Simulation summary

Formula, Symmetry, Case, Method, Remark, Result
In₂SbBi, No. 122, -, PBEsol, without LO-TO splitting, top zone-centre optical mode 169 1/cm
CuIr₃, No. 65, +1.2% strain applied along the [100] axis, PBEsol, -, DOS near EF (about ±0.2 eV) 1.547 states/eV per atom; ⟨vF⟩ 3.099 10⁵ m/s; E(ε) − E(0) 2.164 meV atom⁻¹; applied uniaxial stress (σ > 0 for tension) 4.016 GPa
lanthanum yttriate (LaYO₃), No. 164, pressurized to 2.5 GPa, GW (G₀W₀@r2SCAN), -, calculated VBM–CBM gap 5.51 eV
Au₂HgGeTe₄, No. 121, -, PBEsol, -, atomic volume 31.0 Å3/atom